Simulation summary

V2Cl3Br3 in P-62m; PBEsol+DMFT; largest paramagnetic-state d-shell local moment at long times 1.964 μB; largest instantaneous d-electron local moment 2.287 μB
In3 Pd2(11-20) surface in P-3m1, slab thickness = 9.1 Å; PBEsol; workfunction 4.45 eV
Al1 Cu2 Pt1(010) surface in C2/m, slab thickness = 8.3 Å; PBEsol; workfunction 4.49 eV
Mn1 P1 Pd1(100) surface in P4/nmm, slab thickness = 9.1 Å; r2SCAN; net magnetization 1.03 μB per atom
Ga4 S1 Se1 Te4 in Cm; LDA; average electron effective mass 0.13 m0
Ag1 Al1 S2 in P3m1, Al-site Pt (PtAl), 1 out of 9; HSE06 (remark: doubtful: it includes the strain energy of another functional's geometry); substitution energy 2.84 eV
Cu2 Ni3 Ru2 in R3m; MACE-MPA-0 (machine-learned potential); C44 78.89 GPa; νH 0.295; longitudinal sound velocity vl (polycrystalline) 5.720 km/s; transverse elastic wave velocity in the polycrystal 3.085 km/s; elastic-constant Debye temperature TD 444.1 K
CeY3S6 in P21/m, (010) surface, 3.9 Å film; PBEsol+SOC; net magnetization 0.10 μB per atom
Hg1 In6 Te4(110) surface in P-1, slab thickness = 12.1 Å; PBEsol; specific surface energy 0.29 J m-2
C1 N2 Sc6, (100) slab, slab thickness of about 14 Å, surface indexed in the ordered cell; HSE06; workfunction 2.49 eV
Al1 Ti2 W1 in P4/mmm; PBEsol; C13 106.5 GPa; C33 214.3 GPa; C44 85.63 GPa; νH 0.281; longitudinal sound velocity vl (polycrystalline) 5.649 km/s; transverse elastic wave velocity in the polycrystal 3.117 km/s
NaNpCO5 in Pmn21, (100) surface, 4.9 Å film; HISS; maximum atom-resolved spin moment 1.509 μB
Al1 Ga2 Zr1(100) surface in I-4m2, slab thickness = 5.8 Å; HISS; theoretical E_gap 0.00 eV
La1 Si2 Sr1 Zn2 in P-3m1; WC; compression modulus 68 GPa
CaLaIr4P4 in P4/mmm; OFR2; theoretical E_gap 0.00 eV
Fe1 In1 Ti2, (110) slab, ~8 Å thick, indexed on the ordered crystal's axes, outermost In replaced by Al; PBEsol; mean NN distance 2.509 Å; vertical distance between the top and bottom atoms 6.097 Å; nearest-neighbor distance between a substituted site and the rest of the film 2.819 Å
Hf1 Se10 Sn4 in C2/m, Se-site As (AsSe) (site 4 of 5), 1 out of 20; r2SCAN+D3(BJ); substitution energy 1.78 eV
Hg1 Mg1 Te6 Zn4 in Cm; AM05; theoretical largest gap near EF 0.937 eV; theoretical HOMO-LUMO energy gap ΔEHL 0.937 eV
Al1 N1 V2 in P6₃/mmc; PBEsol+DMFT; largest paramagnetic-state d-shell local moment at long times 0.240 μB; largest instantaneous d-electron local moment 1.841 μB
MgLa2Co2 in Immm; PBEsol; V/N 21.0 Å³ per atom
LiAg2ScBi2 in C2/m; PET-MAD-S 1.6 (machine-learned potential) (remark: doubtful: the cell and its end members may not have kept one structure); mixing energy relative to Li₃ScBi₂ and Ag₃ScBi₂ in the P-3m1 structure -22.66 meV/atom
Ca3 Ge1 In3 Pd2 in P31m, neutral In-site vacancy (VIn), 27 atoms per supercell; r2SCAN; N(E) within ~0.4 eV of EF 0.407 states/eV per atom
Ge1 Ni1 V1 in Pnma; r2SCAN+rVV10; N(E) within ~0.4 eV of EF 0.745 states/eV per atom
Np1 Sb4 Y3 in Pm-3m; PET-OMat-S (machine-learned potential); formation energy per atom -0.93 eV atom⁻¹